Computed values

hydroxylated α-cristobalite SiO2(101) (single silanols, 4.9 OH/nm²), band of the antisymmetric Si-C stretch of CH3 bonded to Si (mixed with the motion of the slab's own bonds; rock of CH3 bonded to Si; 2 modes per cell) at the reacting site before the step O-SiMe3* + ZrCl4 → O-ZrCl3* + SiMe3Cl (earlier: SiMe3(NMe2) binds at O-H and loses NMe2 as HNMe2), lateral cell size 1.6 nm² by rev-vdW-DF2 => mean length of the stretching bonds 1.870 Å
Si(110) surface with all other sites capped by H, band of the Ge-H stretch of GeH bonded to Ge and two Si (one mode per cell) at the reacting site after the step PH3(g) → PH2* + H* (at two bonded surface atoms (bare Ge and bare Ge)), lateral cell size 1.3 nm² by r2SCAN+rVV10 (remark: the product may have lower forms) => mean length of the stretching bonds 1.541 Å, Cartesian force constant between the bond's two atoms (along the bond) 14.9 eV/Å²
clean β-Si3N4(0001) slab, band of the N-C stretch of CH3 bonded to N (mixed with the C-C stretch of CH3 bonded to C; the lower in wavenumber of 2 such; one mode per cell) at the reacting site after the step Hf(NEtMe)4 → Hf(NEtMe)3* + NEtMe*, lateral cell size 1.5 nm² by rev-vdW-DF2 (remark: the product may have lower forms) => mean length of the stretching bonds 1.500 Å
amorphous InGaZnO4 surface model (OH coverage = 6.9 nm⁻²), band of the C-C stretch of CH3 bonded to C (mixed with the twist of SiH2 bonded to N and O; Si-N stretch of NH bonded to C and Si; the 3rd highest in wavenumber of 4 such; one mode per cell) at the reacting site before the step O-SiH2(NHtBu)* + H2O → O-SiH2(OH)* + tBuNH2 (earlier: SiH2(NHtBu)2 binds at O-H and loses NHtBu as tBuNH2), lateral cell size 1.2 nm² by rev-vdW-DF2 (remark: one small patch, and a learned potential made the glass) => mean length of the stretching bonds 1.536 Å